We ran DFT (PBEsol) on a (010) thin film of OsTe2 (about 13 Å thick, with selenium in place of the outermost tellurium) and found that its E_vac − E_CBM is 4.66 eV. When the (0 1 0) facet of Cs2NH5 (space group Cm) (8.8 Å thin film) is calculated with DFT (r2SCAN), the E_vac − E_CBM is 0.31 eV. We ran hybrid DFT (HSE06) on the neutral O_{i} defect in NbYO4 (space group P2/c) (vs. pure elements, 24 atoms/cell) and found that its energy of formation is 1.57 eV. When a (101) thin film of PtV8 (~11 Å thick ({310} of the parent cubic lattice)) is calculated with DFT (r2SCAN), the electron work function is 3.77 eV. When RuCuLiBr6 (space group R3) is calculated with HLE16 (remark: doubtful: the gap is so narrow that the bands may be crossed or inverted), the theoretical VBM–CBM gap is 0.06 eV. When the (1 0 1) facet of Ga2MgTe4 (space group I-42m) (16.1 Å thin film) is calculated with hybrid DFT (HSE06), the ionization potential is 5.88 eV. When the Pt_{Sn} defect in SnCu3 (space group P6_3/mmc) (on 1 of 6 sublattice sites) is calculated with rMS-RPBEl (remark: doubtful: it includes the strain energy of another functional's geometry), the energy of substitution is -0.15 eV. We ran DFT (PBEsol) on a (11-20) thin film of CoCuS2 (thickness t ≈ 12 Å (ordered-cell indices), Ni substitution at the outermost Co sites) and found that its average nearest-neighbour interatomic distance is 2.140 Å, its distance between the outermost atomic planes is 9.843 Å and its first-neighbor distance from a substitutional site to the film's host atoms is 2.147 Å.